{"formula": "otherwise H-terminated Si(110)", "case": "reaction SiH3* + H* → SiH2* + H2(g) (elimination from an adsorbed fragment; the group's H leaves with the other site's H) at two bonded surface atoms (Ge-SiH3 and Ge-H), 1.25 nm² cell", "xc": "r2SCAN+rVV10", "remark": "not checked against measurements; may be too high, as the path was followed without spin", "activation barrier [eV]": 2.28}
{"formula": "Si(110), with one H on each top Si atom", "case": "etch step (*Si)(*SiH)SiF2 + H2O(g) → (*SiH)SiF2(OH) + *SiH (H2O breaking the Si-Si back bond; once the site has reacted with 1 HF), 1.25 nm² cell", "xc": "HSE06-D3(BJ)//r2SCAN+rVV10 with a CCSD(T) cluster correction", "remark": "r2SCAN+rVV10 missed its lab check on barriers; a higher saddle may lie on the way", "activation barrier (from the adsorbed state) [eV]": 1.00, "transition-state energy (relative to the separated reactants) [eV]": 0.81, "reverse barrier [eV]": 2.44}
{"formula": "4H-SiC(11-20) that is otherwise covered with H", "case": "reaction PH2* → PH* + H* (decomposition of an adsorbed fragment; the group's H moves to a surface C atom that is bonded to its site) at two bonded surface atoms (Si-PH2 and bare C), 1.07 nm² cell", "xc": "RPBE//r2SCAN+rVV10", "remark": "r2SCAN+rVV10 missed its lab check on barriers", "activation barrier [eV]": 0.95, "reverse barrier [eV]": 1.72}
{"formula": "model Ru native oxide: disordered RuO2 overlayer on Ru(0001), 3.8 OH per nm²", "case": "reaction pyridine → C5H5N* (in which its C bonds to the surface's O), 1.57 nm² cell", "xc": "rev-vdW-DF2//r2SCAN+rVV10", "remark": "r2SCAN+rVV10 missed its lab check on barriers; a higher saddle may lie on the way; includes a rearrangement of the surface; its electronic state is in doubt; one patch of a glass that a learned potential made", "activation barrier (from the adsorbed state) [eV]": 1.93}
{"formula": "otherwise hydrogen-terminated silicon (001)-(2×1) with one tin atom in the nearest equivalent top site not bonded to the reaction site", "case": "reaction SiH2Cl2(g) → SiH2Cl* + Cl* (dissociative adsorption) at the two atoms of one dimer (bare Si and bare Si), 2.36 nm² cell", "xc": "r2SCAN+rVV10", "remark": "this method missed its lab check on barriers", "activation barrier (from the adsorbed state) [eV]": 0.05, "transition-state energy (relative to the separated reactants) [eV]": -0.35, "reverse barrier [eV]": 2.07, "overall barrier (largest rise from any state to a later one) [eV]": 0.05}
{"formula": "fluorinated (10-10) facet of wurtzite-phase ZnO carrying 11.9 F per square nanometre", "case": "ligand transfer F* + AlCl(CH3)2 → Cl* + AlF(CH3)2, which hands Cl to a top Zn atom (originally bonded to 4 F and 1 O; already with 1 Cl in place of as many F), 1.34 nm² cell", "xc": "HSE06-D3(BJ)//r2SCAN+rVV10", "remark": "r2SCAN+rVV10 missed its lab check on barriers; a higher saddle may lie on the way; a lower path may exist; the surface is metastable, as it has a lower form", "activation barrier (from the adsorbed state) [eV]": 0.17, "transition-state energy (relative to the separated reactants) [eV]": -1.78, "reverse barrier (from the adsorbed products) [eV]": 0.53, "overall barrier (largest rise from any state to a later one, desorption included) [eV]": 1.61}
{"formula": "amorphous SiO2 with 4.1 Si-CH3 per nm²", "case": "reaction Ru(tmm)(CO)3 → Ru(tmm)(CO)2* + CO (Ru(tmm)(CO)3 = tricarbonyl(trimethylenemethane)ruthenium), 1.45 nm² cell", "xc": "ωB97M-V//r2SCAN+rVV10", "remark": "r2SCAN+rVV10 missed its lab check on barriers; may include the release of crowding strain; one patch of a glass that a learned potential made; the saddle may be that of another motion; the slab may have a lower form", "activation barrier (from the adsorbed state) [eV]": 1.63, "transition-state energy (relative to the separated reactants) [eV]": 1.05}
{"formula": "clean Pd(111)", "case": "etch step CHF3(g) → CHF2 (on 1 Pd) + F (on 3 Pd) (CHF3 breaking its C-F bond), 1.05 nm² cell", "xc": "RPBE//r2SCAN+rVV10", "remark": "not checked against measurements; its electronic state is in doubt", "activation barrier (from the adsorbed state) [eV]": 2.37, "transition-state energy (relative to the separated reactants) [eV]": 2.60, "reverse barrier [eV]": 1.30, "overall barrier (largest rise from any state to a later one) [eV]": 2.60}